{"compound": "rock-salt MgO with 4 Be for Mg in 16 formula units", "system": "one quasi-random cell, (001) film clamped to the lattice of NbN, space group P1", "method": "r²SCAN+rVV10", "remark": "not checked against measurements; the rock-salt cell is far from its ideal form", "calculated Eg [eV]": 5.1}
{"compound": "B1-phase AlN with Zn occupying 16.7% and Ta occupying 8.33% of cation sites", "system": "cell and ions relaxed to zero stress, single Al36Zn8Ta4N48 SQS cell", "method": "HSE06 on r²SCAN+rVV10 geometries", "remark": "this method missed its lab check", "calculated Eg (counting any defect levels) [eV]": 2.0}
{"compound": "Hf0.5Zr0.5O2:La (Pca2₁, 6.25% cation-site substitution, 1.56% of O sites vacant for charge balance)", "system": "uniform switching with polar-spacer interchange, (001) film, ε_biax = -3%, one quasirandom Hf15Zr15La2O63 cell", "method": "HSE06 on r²SCAN+rVV10 geometries", "calculated Eg (at the transition state) [eV]": 5.1}
{"compound": "(31-40)-plane 180° domain wall of wz-LiI", "system": "IDB* model, kink interval 3½ cells, step mechanism: kink motion, biaxial strain (in the plane perpendicular to the polarization axis): +3%", "method": "r²SCAN+rVV10", "remark": "not checked against measurements; small changes of the gap are unreliable", "calculated Eg (of a single domain, on the supercell's k-mesh) [eV]": 4.8, "calculated Eg (with the walls, on the supercell's k-mesh) [eV]": 4.8, "valence band maximum relative to that of a single domain [eV]": 0.02, "CBM shift with respect to the single domain [eV]": 0.00}
{"compound": "wurtzite Al0.75Sc0.25N alloyed with Y at 16.7% of the cation sites", "system": "(0001) film, in-plane biaxial strain 0%, a single quasi-random Al28Sc12Y8N48 configuration, best (lowest) unconstrained path found for reversing P in 48 f.u.", "method": "HSE06 on r²SCAN+rVV10 geometries", "calculated Eg (at the transition state) [eV]": 3.8}
{"compound": "tetragonal P42/nmc Hf0.5Zr0.5O2 with Y substituting 12.5% of the cation sites and charge-compensating vacancies on 3.12% of the O sites", "system": "lattice-matched to the polar phase's (111) plane under 0% biaxial strain, own minimum-energy orientation, cation disorder from a single Hf14Zr14Y4O62 SQS", "method": "HSE06 on r²SCAN+rVV10 geometries", "remark": "not checked against measurements; the tetragonal cell is distorted, and is tetragonal only on average", "calculated Eg (counting any defect levels) [eV]": 5.5}
{"compound": "a 4-layer stack of WSe2 in AbA BcB CaC BcB stacking", "system": "sites lettered from the bottom, anions in capitals", "method": "HSE06 on r²SCAN+rVV10 geometries", "remark": "not checked against measurements", "calculated Eg [eV]": 1.7}
{"compound": "layered hexagonal AlN doped with 25 cat% In, held flat", "system": "cell and ions relaxed to zero stress, single Al36In12N48 SQS cell", "method": "r²SCAN", "remark": "the same calculation in HSE06 missed its lab check", "calculated Eg (counting any defect levels) [eV]": 2.3}
{"compound": "monoclinic (P21/c) ZrO2 with N on 3.12% of the anion sites and F on 3.12% of the anion sites", "system": "Zr32O60N2F2 periodic cell, no epitaxial constraint, relaxed lattice", "method": "DFT-LDA", "remark": "not checked against measurements", "calculated Eg (counting any defect levels) [eV]": 3.4}
{"compound": "B1-phase ZnO with Li occupying 4.17% and In occupying 4.17% of cation sites", "system": "cell and ions relaxed to zero stress, single Zn44Li2In2O48 SQS cell", "method": "HSE06 on r²SCAN+rVV10 geometries", "remark": "this method missed its lab check", "calculated Eg (counting any defect levels) [eV]": 2.7}
{"compound": "polar orthorhombic ZrO2 (space group 29) with a cation-site Ti fraction of 6.25%", "system": "lattice-matched to the polar phase's (111) plane under +1% biaxial strain, own minimum-energy orientation, cation disorder from a single Zr30Ti2O64 SQS", "method": "HSE06 on r²SCAN+rVV10 geometries", "remark": "not checked against measurements", "calculated Eg (counting any defect levels) [eV]": 4.7}
{"compound": "polar orthorhombic (Pca21) ZrO2 with Sc on 12.5% of the cation sites and Nb on 12.5% of the cation sites", "system": "no applied stress, Zr24Sc4Nb4O64 quasirandom supercell (one configuration), homogeneous reversal via polar-spacer layer interchange", "method": "HSE06 on r²SCAN+rVV10 geometries", "remark": "another path to the same state is lower", "calculated Eg (at the transition state) [eV]": 5.0}
{"compound": "perovskite CaTiO3 with 2 Sc for Ti and 1 O vacancy in 8 formula units", "system": "lowest arrangement found, stress-free, space group P1", "method": "DD-PBE0 on r²SCAN+rVV10 geometries", "remark": "not checked against measurements", "calculated Eg [eV]": 4.8}
{"compound": "antiparallel bilayer of WSi2N4 on MoSi2N4 in AbBcBbA BaAcAaB stacking", "system": "stacking written from the bottom layer up, anion sites capitalized, lattice mismatch fully accommodated by strain", "method": "rev-vdW-DF2 with spin-orbit coupling", "remark": "not checked against measurements", "calculated Eg [eV]": 1.5}
{"compound": "polar Pca2₁ ZrO2 with anion-site N at 6.25% and charge-compensating O vacancies at 3.12% of the O sites", "system": "Zr32O58N4 periodic cell, no epitaxial constraint, relaxed lattice", "method": "HSE", "remark": "not checked against measurements; the polar phase is strongly distorted; a more distorted form of the stress-free polar phase is lower", "calculated Eg (counting any defect levels) [eV]": 4.5}
{"compound": "wurtzite GaN alloyed with Mg and Zr at 16.7% and 16.7% of the cation sites, respectively", "system": "(0001) thin film under 0% biaxial strain, one quasirandom Ga32Mg8Zr8N48 supercell", "method": "HSE06 on r²SCAN+rVV10 geometries", "remark": "this method missed its lab check", "calculated Eg (counting any defect levels) [eV]": 2.9}
{"compound": "(10-10) 180° domain boundary of R3c LiNbO3", "system": "X-oriented 180° domain wall, biaxially strained by +3% transverse to the polar axis", "method": "r²SCAN+rVV10", "remark": "not checked against measurements", "calculated Eg (of a single domain, on the supercell's k-mesh) [eV]": 3.9, "calculated Eg (with the walls, on the supercell's k-mesh) [eV]": 3.1, "valence band maximum relative to that of a single domain [eV]": 0.18, "CBM shift with respect to the single domain [eV]": -0.65}
{"compound": "rutile-type TiO2 with 1 substitutional Er on the Ti sublattice and 1 interstitial H per 8-formula-unit cell", "system": "minimum-energy configuration among those examined, symmetry P1, at zero applied stress", "method": "HSE06 on r²SCAN+rVV10 geometries", "remark": "not checked against measurements; 4f levels left out", "calculated Eg [eV]": 3.8}
{"compound": "MoS2/α-In2Se3 heterostructure (monolayer on polar monolayer)", "system": "√7×√7 on 2×2 cells, rotated by 19°, the polar layer strained to fit, the polar layer's dipole towards MoS2, which lies on its fourfold side", "method": "r²SCAN+rVV10", "remark": "not checked against measurements", "calculated Eg [eV]": 1.1}
{"compound": "monoclinic (P21/c) Hf0.5Zr0.5O2 with Sr on 3.12% of the cation sites and compensating vacancies on 1.56% of the O sites", "system": "clamped to the polar phase's (001) plane at -2% biaxial strain, in its own lowest orientation, one quasi-random Zr16Hf15SrO63 cell", "method": "HSE06 on r²SCAN+rVV10 geometries", "remark": "not checked against measurements", "calculated Eg (counting any defect levels) [eV]": 5.4}
{"compound": "perovskite (SrTiO3)_4 containing 3 substitutional Ba at Sr positions", "system": "lowest arrangement found, (110) film at 0% biaxial strain, space group Pm", "method": "DD-PBE0 on r²SCAN+rVV10 geometries", "remark": "not checked against measurements; for one orientation of the dopants", "calculated Eg [eV]": 3.8}
{"compound": "layered hexagonal (held flat) Al0.67Sc0.33N with La on 8.33% of the cation sites", "system": "clamped to the wurtzite phase's (0001) plane at +2% biaxial strain, one quasi-random Al28Sc16La4N48 cell", "method": "r²SCAN", "remark": "the same calculation in HSE06 missed its lab check", "calculated Eg (counting any defect levels) [eV]": 1.5}
{"compound": "perovskite-type CaHfO3", "system": "(001)-oriented film under -1% biaxial strain, space group P21/m", "method": "DD-PBE0 on r²SCAN+rVV10 geometries", "remark": "not checked against measurements", "calculated Eg [eV]": 6.7}
{"compound": "Al–Ge co-doped polar o-phase HfO2 (Pca2_1) with Al on 12.5% and Ge on 6.25% of cation sites, compensated by vacancies on 3.12% of O sites", "system": "cell and ions relaxed to zero stress, single Hf26Al4Ge2O62 SQS cell", "method": "HSE", "remark": "not checked against measurements; the polar phase is strongly distorted", "calculated Eg (counting any defect levels) [eV]": 5.5}
{"compound": "rutile TiO2", "system": "(110) film clamped to the lattice of WO2, space group Imma", "method": "HSE06 on r²SCAN+rVV10 geometries", "remark": "not checked against measurements", "calculated Eg [eV]": 3.6}
{"compound": "parallel bilayer of GaSe-type AlS on H-MoTe2 in AbA CaaC stacking", "system": "stacking written from the bottom layer up, anion sites capitalized, lattice mismatch fully accommodated by strain", "method": "HSE06 on r²SCAN+rVV10 geometries", "remark": "not checked against measurements", "calculated Eg [eV]": 1.2}
{"compound": "zinc blende Al0.83Sc0.17N with In on 16.7% of the cation sites", "system": "stress-free, one quasi-random Al32Sc8In8N48 cell", "method": "r²SCAN", "remark": "the same calculation in HSE06 missed its lab check", "calculated Eg (counting any defect levels) [eV]": 3.2}
{"compound": "Ruddlesden-Popper-type Sr5Ti4O13", "system": "(001) film at -1% biaxial strain, space group Ccce", "method": "HSE06 on r²SCAN+rVV10 geometries", "remark": "not checked against measurements", "calculated Eg [eV]": 3.5}
{"compound": "a 5-layer stack of BN in Ab Ca Bc Cb Bc stacking", "system": "sites lettered from the bottom, anions in capitals", "method": "HSE06 on r²SCAN+rVV10 geometries", "remark": "not checked against measurements", "calculated Eg [eV]": 5.5}
{"compound": "(Y, Ce)-codoped ZrO2 in the antipolar Pbca structure (6.25% and 3.12% cation substitution, respectively, with compensating vacancies at 1.56% of O sites)", "system": "cell and ions relaxed to zero stress, single Zr29Y2CeO63 SQS cell", "method": "HSE06 on r²SCAN+rVV10 geometries", "remark": "not checked against measurements", "calculated Eg (counting any defect levels) [eV]": 3.9}
{"compound": "van der Waals heterostructure of monolayer ZrS2 on polar monolayer Ga2Se3 (α-In2Se3 structure)", "system": "(1×1)/(1×1) heterostructure, polar layer lattice-matched by strain and polarized away from the ZrS2 on its six-coordinate side", "method": "rev-vdW-DF2 with spin-orbit coupling", "remark": "not checked against measurements", "calculated Eg [eV]": 0.4}
{"compound": "rutile TiO2 supercell (16 formula units) with 1 Sc substituting for Ti and 1 F for O", "system": "lowest-energy configuration found, relaxed to zero stress, space group Cm", "method": "HSE06 on r²SCAN+rVV10 geometries", "remark": "not checked against measurements", "calculated Eg [eV]": 3.5}